Simulation summary

We ran r²SCAN on r²SCAN+rVV10 geometries on a surface O atom (bonded to Si, and to Si of the adsorbate; level with the adsorbate-free surface's top heavy atom) beside reacted SiPh(OMe)3 (split into C8H11O2Si (on O) and CH3O (on Si)) on dehydrated a-SiO2 (strained, exposed Si sites, 1.4 free OH nm⁻²) (adsorbate coverage of 0.69 per nm²) (remark: one small patch, and a learned potential made the glass; the surface is metastable, as it has a lower form; other products may be lower) and found that its Bader charge of O (ground state) is -1.62 e and its Bader charge of O (with the core hole, counting its charge) is -0.91 e.